Computed values

At the HSE06 hybrid DFT level, Sb on Ge's site in diamond-cubic Ge (Fd-3m) (in its lowest form at each charge) shows an isotropic principal value of the elastic dipole (positive if it expands the crystal) (charge +1, Fermi level at the valence band top) of 5.6 eV. According to RPBE, B on C's site in rock-salt TaC (Fm-3m) (remark: not checked against measurements) has an isotropic principal value of the elastic dipole (positive if it expands the crystal) of 3.6 eV. According to DD-r2SCAN, a substitutional aluminum dopant in diamond (carbon) (in its lowest form at each charge) has an isotropic principal value of the elastic dipole (positive if it expands the crystal) (charge -1, Fermi level at the valence band top) of 29.9 eV. At the r2SCAN meta-GGA level, a substitutional cobalt dopant in tantalum (Im-3m) (remark: the same calculation in PBEsol missed its lab check) shows an isotropic principal value of the elastic dipole (positive if it expands the crystal) of -8.9 eV. At the DFT (PBEsol) level, fluorine at the carbon position in rocksalt titanium carbide (remark: not checked against measurements) shows an isotropic principal value of the elastic dipole (positive if it expands the crystal) of 5.1 eV. At the DFT (PBEsol) level, Ga on Ag's site in Ag (Fm-3m) (remark: this method missed its lab check) shows an isotropic principal value of the elastic dipole (positive if it expands the crystal) of -0.6 eV. At the HSE06 hybrid DFT level, titanium at the gallium position in gallium phosphide (in its lowest form at each charge) (remark: not checked against measurements) shows an isotropic principal value of the elastic dipole (positive if it expands the crystal) (charge -1, Fermi level at the valence band top) of 3.8 eV. At the r2SCAN meta-GGA level, the oxygen vacancy in magnesium oxide (in its lowest form at each charge) (remark: the supercell may bias an open shell's anisotropy; not checked against measurements) shows an isotropic principal value of the elastic dipole (positive if it expands the crystal) (charge +1, Fermi level at the valence band top) of 2.8 eV. At the RPBE level, Ti on Cu's site in Cu (Fm-3m) (remark: the same calculation in PBEsol missed its lab check) shows an isotropic principal value of the elastic dipole (positive if it expands the crystal) of 3.9 eV. According to r2SCAN meta-GGA, ruthenium at the silicon position in 3C-silicon carbide (in its lowest form at each charge) (remark: not checked against measurements) has an isotropic principal value of the elastic dipole (positive if it expands the crystal) (charge 0) of 7.6 eV. At the DD-r2SCAN level, Ti on In's site in zinc-blende InP (F-43m) (in its lowest form at each charge) shows an isotropic principal value of the elastic dipole (positive if it expands the crystal) (charge +1, Fermi level at the valence band top) of -2.7 eV. According to DFT (PBEsol), a substitutional ruthenium dopant in tungsten (remark: this method missed its lab check) has an isotropic principal value of the elastic dipole (positive if it expands the crystal) of -3.9 eV. At the r2SCAN meta-GGA level, gold at the ruthenium position in B2 ruthenium aluminide (Pm-3m) (remark: not checked against measurements) shows an isotropic principal value of the elastic dipole (positive if it expands the crystal) of 4.5 eV. At the r2SCAN meta-GGA level, a substitutional chromium dopant in rhodium (remark: the same calculation in PBEsol missed its lab check) shows an isotropic principal value of the elastic dipole (positive if it expands the crystal) of -1.2 eV. According to HSE06 hybrid DFT, vanadium at an interstitial site in silicon (in the lowest form on its migration path) (remark: the same calculation in r2SCAN missed its lab check) has an isotropic principal value of the elastic dipole (positive if it expands the crystal) (charge +2, Fermi level at the valence band top) of 5.2 eV. At the RPBE level, Zr on Mo's site in Mo (Im-3m) (remark: the same calculation in PBEsol missed its lab check) shows an isotropic principal value of the elastic dipole (positive if it expands the crystal) of 7.7 eV. According to HSE06 hybrid DFT, P on Ga's site in zinc-blende GaAs (F-43m) (in its lowest form at each charge) has an isotropic principal value of the elastic dipole (positive if it expands the crystal) (charge +2, Fermi level at the valence band top) of 0.3 eV. At the HSE06 hybrid DFT level, an arsenic antisite on the aluminum site in aluminum arsenide (in its lowest form at each charge) (remark: not checked against measurements) shows an isotropic principal value of the elastic dipole (positive if it expands the crystal) (charge 0) of 4.1 eV. According to DFT (PBEsol), fluorine at an interstitial site in aluminum (in the lowest form on its migration path) (remark: this method missed its lab check) has an isotropic principal value of the elastic dipole (positive if it expands the crystal) of 6.9 eV. At the RPBE level, chromium at the nickel position in nickel disilicide (Fm-3m) (remark: not checked against measurements) shows an isotropic principal value of the elastic dipole (positive if it expands the crystal) of -2.3 eV. According to DFT (PBEsol), a substitutional aluminum dopant in nickel (remark: the same calculation in RPBE missed its lab check) has an isotropic principal value of the elastic dipole (positive if it expands the crystal) of 2.7 eV. At the DFT (PBEsol) level, a substitutional indium dopant in gold (remark: this method missed its lab check) shows an isotropic principal value of the elastic dipole (positive if it expands the crystal) of 3.7 eV. According to r2SCAN meta-GGA, a substitutional cadmium dopant in iridium (remark: the same calculation in PBEsol missed its lab check) has an isotropic principal value of the elastic dipole (positive if it expands the crystal) of 9.3 eV. At the DFT (PBEsol) level, ruthenium at the cobalt position in fluorite-type cobalt disilicide (Fm-3m) (remark: not checked against measurements) shows an isotropic principal value of the elastic dipole (positive if it expands the crystal) of 8.5 eV. According to r2SCAN meta-GGA, the zirconium vacancy in B1 zirconium nitride (remark: not checked against measurements) has an isotropic principal value of the elastic dipole (positive if it expands the crystal) of -5.2 eV. At the DD-r2SCAN level, silver at the silicon position in zincblende SiGe (F-43m) (an ordered alloy, in its lowest form at each charge) (remark: the spin is unsure; not checked against measurements) shows an isotropic principal value of the elastic dipole (positive if it expands the crystal) (charge 0) of 3.9 eV. At the r2SCAN meta-GGA level, Co on Ti's site in rock-salt TiN (Fm-3m) (remark: not checked against measurements) shows an isotropic principal value of the elastic dipole (positive if it expands the crystal) of -1.3 eV. According to RPBE, Nb on Sc's site in L12 Al3Sc (Pm-3m) (remark: not checked against measurements) has an isotropic principal value of the elastic dipole (positive if it expands the crystal) of -3.7 eV. At the r2SCAN meta-GGA level, carbon at the nitrogen position in boron nitride (F-43m) (in its lowest form at each charge) (remark: not checked against measurements) shows an isotropic principal value of the elastic dipole (positive if it expands the crystal) (charge -1, Fermi level at the valence band top) of 5.3 eV. According to r2SCAN meta-GGA, a substitutional palladium dopant in niobium (remark: the same calculation in PBEsol missed its lab check) has an isotropic principal value of the elastic dipole (positive if it expands the crystal) of -4.5 eV.